formula  symmetry  method  bulk modulus B$_0$ [GPa]
lead magnesium selenide (Pb$_4$MgSe$_5$)  I4, No. 79  r2SCAN+rVV10  50
aluminum sulfide (Al$_2$S$_3$)  Pnma, No. 62  DFT (r2SCAN)  48
NaGeNbO$_5$  P2$_1$/c, No. 14  r2SCAN+rVV10  84
Ba-Pb compound Ba$_2$Pb  Fm-3m, No. 225  DFT (r2SCAN)  20
calcium terbium scandium telluride (CaTb$_3$Sc$_4$Te$_8$)  R-3m, No. 166  DFT (r2SCAN)  63
nickel antimonide (Ni$_3$Sb)  Pm-3m, No. 221  DFT (r2SCAN)  185
Cs$_6$Ni$_3$As$_2$P$_4$  Cmcm, No. 63  DFT (r2SCAN)  21
magnesium nickel oxide (Mg$_6$NiO$_8$)  Fm-3m, No. 225  r2SCAN+U  155
niobium technetium zinc silicide (Nb$_3$Tc$_4$ZnSi)  I4mm, No. 107  DFT-PBEsol  238
ScZr2B2N2  R-3m  DFT (r2SCAN)  240
Ag$_2$Zn$_2$Fe(PO$_4$)$_3$  Cc, No. 9  DFT-PBEsol  125
YOBr  P4/nmm, No. 129  DFT (r2SCAN)  31
Mn-Co-Al compound MnCo$_3$Al$_2$  P4/mmm, No. 123  DFT (r2SCAN)  184
scandium sulfide (ScS)  P6$_3$/mmc, No. 194  DFT (r2SCAN)  107
Ba3SnO  P63/mmc  DFT (r2SCAN)  35
HfNbONS2  P21  DFT (r2SCAN)  161